DFT results

With r2SCAN, we obtain for tetragonal CdCu₂GeSe₄ (temperature: 300 K) a frequency below which phonons contribute 50% of κL of 26 cm-1 and a frequency below which phonons contribute 90% of κL of 68 cm-1.

With r2SCAN, we obtain for AuGeSiP3 in Cm (at 600 K) a frequency below which phonons contribute 50% of κL of 35 cm-1 and a frequency below which phonons contribute 90% of κL of 152 cm-1.

Calculations on tetragonal VMg₂F₆ in P4₂/mnm, No. 136 (temperature: 300 K) with r²SCAN+U yield a frequency below which phonons contribute 50% of κL of 108 cm-1 and a frequency below which phonons contribute 90% of κL of 253 cm-1.

Calculations on rhombohedral ScBr₃ in R3̄, No. 148 (temperature: 600 K) with r²SCAN+rVV10 yield a frequency below which phonons contribute 50% of κL of 34 cm-1 and a frequency below which phonons contribute 90% of κL of 107 cm-1.

Calculations on monoclinic Pd₃Sr₂O₈ in C2/m, No. 12 (temperature: 300 K) with r2SCAN yield a frequency below which phonons contribute 50% of κL of 61 cm-1 and a frequency below which phonons contribute 90% of κL of 183 cm-1.

Calculations on trigonal TaAl₃Sr₃Si₂O₁₄ in P321, No. 150 (temperature: 600 K) with r2SCAN yield a frequency below which phonons contribute 50% of κL of 65 cm-1 and a frequency below which phonons contribute 90% of κL of 437 cm-1.

Calculations on orthorhombic SnNiZnO₄ in Imma, No. 74 (temperature: 600 K) with r²SCAN+U yield a frequency below which phonons contribute 50% of κL of 62 cm-1 and a frequency below which phonons contribute 90% of κL of 144 cm-1.

Calculations on Cu2FeSiS4 in I-42m (at 300 K) with r2SCAN yield a frequency below which phonons contribute 50% of κL of 42 cm-1 and a frequency below which phonons contribute 90% of κL of 78 cm-1.

With r²SCAN+U, we obtain for rhombohedral SnMnMg₂O₆ in R3, No. 146 (temperature: 600 K) a frequency below which phonons contribute 50% of κL of 84 cm-1 and a frequency below which phonons contribute 90% of κL of 228 cm-1.

Calculations on monoclinic Al₄BaO₇ in C2/c, No. 15 (temperature: 300 K) with r2SCAN yield a frequency below which phonons contribute 50% of κL of 58 cm-1 and a frequency below which phonons contribute 90% of κL of 331 cm-1.

With r²SCAN+U, we obtain for SrVMoO6 in P1 (at 300 K) a frequency below which phonons contribute 50% of κL of 57 cm-1 and a frequency below which phonons contribute 90% of κL of 167 cm-1.

With r²SCAN+rVV10, we obtain for triclinic In₂ZnTe₂S₂ in P1, No. 1 (temperature: 600 K) a frequency below which phonons contribute 50% of κL of 31 cm-1 and a frequency below which phonons contribute 90% of κL of 52 cm-1.